DFT results

We ran r2SCAN+rVV10 on Rb4La3YS8 (space group R-3m) and found that its vibrational free energy (50 K) is 27 meV/atom, its vibrational free energy (100 K) is 23 meV/atom, its vibrational free energy (200 K) is 1 meV/atom, its vibrational free energy (298 K) is -32 meV/atom, its vibrational free energy (600 K) is -176 meV/atom and its vibrational free energy (1000 K) is -427 meV/atom.

When rhombohedral CrSc3Mg2S8 (space group R-3m) is calculated with r2SCAN, the vibrational free energy (50 K) is 44 meV/atom, the vibrational free energy (100 K) is 42 meV/atom, the vibrational free energy (200 K) is 30 meV/atom, the vibrational free energy (298 K) is 8 meV/atom, the vibrational free energy (600 K) is -100 meV/atom and the vibrational free energy (1000 K) is -300 meV/atom.

We ran r2SCAN+rVV10 on monoclinic Al(OH)2Br·2H2O (space group C2/c) and found that its vibrational free energy (50 K) is 188 meV/atom, its vibrational free energy (100 K) is 187 meV/atom, its vibrational free energy (200 K) is 180 meV/atom, its vibrational free energy (298 K) is 168 meV/atom, its vibrational free energy (600 K) is 104 meV/atom and its vibrational free energy (1000 K) is -23 meV/atom.

We ran r2SCAN+rVV10 on orthorhombic CuErBaSe3 (space group Cmcm) and found that its vibrational free energy (50 K) is 22 meV/atom, its vibrational free energy (100 K) is 16 meV/atom, its vibrational free energy (200 K) is -9 meV/atom, its vibrational free energy (298 K) is -46 meV/atom, its vibrational free energy (600 K) is -203 meV/atom and its vibrational free energy (1000 K) is -472 meV/atom.

When monoclinic Mg2Ba2P3 (space group C2/m) is calculated with r2SCAN+rVV10, the vibrational free energy (50 K) is 35 meV/atom, the vibrational free energy (100 K) is 31 meV/atom, the vibrational free energy (200 K) is 13 meV/atom, the vibrational free energy (298 K) is -15 meV/atom, the vibrational free energy (600 K) is -143 meV/atom and the vibrational free energy (1000 K) is -373 meV/atom.

We ran r2SCAN on orthorhombic SnPO4F (space group Pnma) and found that its vibrational free energy (50 K) is 86 meV/atom, its vibrational free energy (100 K) is 85 meV/atom, its vibrational free energy (200 K) is 76 meV/atom, its vibrational free energy (298 K) is 61 meV/atom, its vibrational free energy (600 K) is -17 meV/atom and its vibrational free energy (1000 K) is -173 meV/atom.

When tetragonal PtBaGe3 (space group I4mm) is calculated with r2SCAN, the vibrational free energy (50 K) is 23 meV/atom, the vibrational free energy (100 K) is 18 meV/atom, the vibrational free energy (200 K) is -6 meV/atom, the vibrational free energy (298 K) is -42 meV/atom, the vibrational free energy (600 K) is -194 meV/atom and the vibrational free energy (1000 K) is -456 meV/atom.

When Au2SbF8 (space group C2/m) is calculated with r2SCAN+rVV10, the vibrational free energy (50 K) is 49 meV/atom, the vibrational free energy (100 K) is 45 meV/atom, the vibrational free energy (200 K) is 27 meV/atom, the vibrational free energy (298 K) is 0.0 meV/atom, the vibrational free energy (600 K) is -120 meV/atom and the vibrational free energy (1000 K) is -336 meV/atom.

We ran r2SCAN+U on PrCrTeO6 (space group P-31c) and found that its vibrational free energy (50 K) is 72 meV/atom, its vibrational free energy (100 K) is 70 meV/atom, its vibrational free energy (200 K) is 62 meV/atom, its vibrational free energy (298 K) is 47 meV/atom, its vibrational free energy (600 K) is -35 meV/atom and its vibrational free energy (1000 K) is -197 meV/atom.

When Ba2Ni2ClF7 (space group P21/m) is calculated with r2SCAN+U, the vibrational free energy (50 K) is 42 meV/atom, the vibrational free energy (100 K) is 39 meV/atom, the vibrational free energy (200 K) is 24 meV/atom, the vibrational free energy (298 K) is -1 meV/atom, the vibrational free energy (600 K) is -118 meV/atom and the vibrational free energy (1000 K) is -331 meV/atom.

When triclinic WLi4O5 (space group P-1) is calculated with r2SCAN, the vibrational free energy (50 K) is 72 meV/atom, the vibrational free energy (100 K) is 72 meV/atom, the vibrational free energy (200 K) is 65 meV/atom, the vibrational free energy (298 K) is 52 meV/atom, the vibrational free energy (600 K) is -24 meV/atom and the vibrational free energy (1000 K) is -180 meV/atom.

We ran r2SCAN on LiScS2 (space group R-3m) and found that its vibrational free energy (50 K) is 42 meV/atom, its vibrational free energy (100 K) is 40 meV/atom, its vibrational free energy (200 K) is 28 meV/atom, its vibrational free energy (298 K) is 6 meV/atom, its vibrational free energy (600 K) is -102 meV/atom and its vibrational free energy (1000 K) is -304 meV/atom.

When BaCaCo2F8 (space group P-1) is calculated with r2SCAN+U, the vibrational free energy (50 K) is 44 meV/atom, the vibrational free energy (100 K) is 41 meV/atom, the vibrational free energy (200 K) is 27 meV/atom, the vibrational free energy (298 K) is 4 meV/atom, the vibrational free energy (600 K) is -109 meV/atom and the vibrational free energy (1000 K) is -317 meV/atom.

We ran r2SCAN on rhombohedral RbZn2BO3Cl2 (space group R32) and found that its vibrational free energy (50 K) is 64 meV/atom, its vibrational free energy (100 K) is 60 meV/atom, its vibrational free energy (200 K) is 43 meV/atom, its vibrational free energy (298 K) is 18 meV/atom, its vibrational free energy (600 K) is -97 meV/atom and its vibrational free energy (1000 K) is -303 meV/atom.

We ran r2SCAN+rVV10 on monoclinic GdNO5H2 (space group P21) and found that its vibrational free energy (50 K) is 138 meV/atom, its vibrational free energy (100 K) is 137 meV/atom, its vibrational free energy (200 K) is 129 meV/atom, its vibrational free energy (298 K) is 115 meV/atom, its vibrational free energy (600 K) is 44 meV/atom and its vibrational free energy (1000 K) is -97 meV/atom.

We ran r2SCAN+rVV10 on C14H16N14Zn (space group C2/m) and found that its vibrational free energy (50 K) is 202 meV/atom, its vibrational free energy (100 K) is 201 meV/atom, its vibrational free energy (200 K) is 195 meV/atom, its vibrational free energy (298 K) is 185 meV/atom, its vibrational free energy (600 K) is 137 meV/atom and its vibrational free energy (1000 K) is 36 meV/atom.

When L21 VCo2Si is calculated with r2SCAN, the vibrational free energy (50 K) is 45 meV/atom, the vibrational free energy (100 K) is 44 meV/atom, the vibrational free energy (200 K) is 34 meV/atom, the vibrational free energy (298 K) is 14 meV/atom, the vibrational free energy (600 K) is -88 meV/atom and the vibrational free energy (1000 K) is -282 meV/atom.

We ran r2SCAN+U on SrCo2Fe(PO4)3 (space group Imma) and found that its vibrational free energy (50 K) is 86 meV/atom, its vibrational free energy (100 K) is 85 meV/atom, its vibrational free energy (200 K) is 78 meV/atom, its vibrational free energy (298 K) is 64 meV/atom, its vibrational free energy (600 K) is -11 meV/atom and its vibrational free energy (1000 K) is -163 meV/atom.

We ran r2SCAN+rVV10 on cubic Hg3MgSe4 (space group P-43m) and found that its vibrational free energy (50 K) is 20 meV/atom, its vibrational free energy (100 K) is 11 meV/atom, its vibrational free energy (200 K) is -21 meV/atom, its vibrational free energy (298 K) is -64 meV/atom, its vibrational free energy (600 K) is -239 meV/atom and its vibrational free energy (1000 K) is -532 meV/atom.

We ran r2SCAN on tetragonal YBiP2O8 (space group I-4m2) and found that its vibrational free energy (50 K) is 85 meV/atom, its vibrational free energy (100 K) is 84 meV/atom, its vibrational free energy (200 K) is 75 meV/atom, its vibrational free energy (298 K) is 60 meV/atom, its vibrational free energy (600 K) is -18 meV/atom and its vibrational free energy (1000 K) is -175 meV/atom.

When Cs2IrOCl5 (space group Cmcm) is calculated with r2SCAN+rVV10, the vibrational free energy (50 K) is 31 meV/atom, the vibrational free energy (100 K) is 24 meV/atom, the vibrational free energy (200 K) is 0.0 meV/atom, the vibrational free energy (298 K) is -35 meV/atom, the vibrational free energy (600 K) is -186 meV/atom and the vibrational free energy (1000 K) is -444 meV/atom.

When Cu2ZrIn (space group Fm-3m) is calculated with r2SCAN, the vibrational free energy (50 K) is 25 meV/atom, the vibrational free energy (100 K) is 20 meV/atom, the vibrational free energy (200 K) is -2 meV/atom, the vibrational free energy (298 K) is -35 meV/atom, the vibrational free energy (600 K) is -181 meV/atom and the vibrational free energy (1000 K) is -435 meV/atom.

We ran r2SCAN on Nd3NiGaS7 (space group P63) and found that its vibrational free energy (50 K) is 35 meV/atom, its vibrational free energy (100 K) is 32 meV/atom, its vibrational free energy (200 K) is 15 meV/atom, its vibrational free energy (298 K) is -13 meV/atom, its vibrational free energy (600 K) is -139 meV/atom and its vibrational free energy (1000 K) is -366 meV/atom.

We ran r2SCAN on monoclinic B4TeO8 (space group C2/c) and found that its vibrational free energy (50 K) is 118 meV/atom, its vibrational free energy (100 K) is 118 meV/atom, its vibrational free energy (200 K) is 114 meV/atom, its vibrational free energy (298 K) is 106 meV/atom, its vibrational free energy (600 K) is 55 meV/atom and its vibrational free energy (1000 K) is -60 meV/atom.